First-principles data

| compound | symmetry | theory | result |
|---|---|---|---|
| Gd3Pt4 | R-3 | DFT-r2SCAN | magnetisation 1.70 T; spin polarisation at Fermi level 29 % |
| Sc2RuSnC | P4/mmm | DFT-r2SCAN | nearest neighbours (Ru–C) 1.99 Å; nearest neighbours (Sc–C) 2.28 Å; nearest neighbours (Sc–Sn) 3.03 Å |
| Sr2CuAu3Ga4 | P-4m2 | DFT-r2SCAN | density 8.85 g/cm³ |
| beta-YbBO3 | - | DFT-r2SCAN | site moments (Yb) 0.93 μB |
| ZrTi2Ni4As4 | Pm | DFT-r2SCAN | states at the Fermi level 0.20 per eV per atom |
| NpOs2Si2 | I4/mmm | DFT-r2SCAN | electrons per atom (filled shells, Si 3p) 2.7; band centre from the Fermi level (filled shells, Si 3p) -4.04 eV |
| Ca3Mg7Sn4 | C2/m | DFT-r2SCAN | unscreened plasma energy of free electrons 2.23 eV; least unscreened plasma energy over polarisations 1.93 eV; lowest plasmon 12.06 eV; sunlight absorbed by an opaque piece 45 %; daylight through a 10 nm film 18 %; width of hyperbolic range 0.00 eV |
| Ti3WIr2 | Cmmm | DFT-r2SCAN | nearest neighbours (Ti–W) 2.67 Å; nearest neighbours (Ti–Ir) 2.70 Å |
| La2Ir3Ge | R-3m | DFT-r2SCAN | states at the Fermi level 0.58 per eV per atom |
| PdAu4Zn | C2/m | DFT-r2SCAN | bulk modulus 155 GPa |
| ScFeNiP2 | I-4m2 | DFT-r2SCAN | states at the Fermi level per eV per atom of its element (Sc 3d) 0.44; states at the Fermi level per eV per atom of its element (Fe 3d) 0.65; states at the Fermi level per eV per atom of its element (Ni 3d) 0.26; states at the Fermi level per eV per atom of its element (P 3p) 0.13 |
| ZrCo4Sn | F-43m | DFT-r2SCAN | absorption of a small sphere in water (400 to 700 nm) 12 μm²/μm³; absorption of a small sphere in water (700 to 1350 nm) 2.9 μm²/μm³ |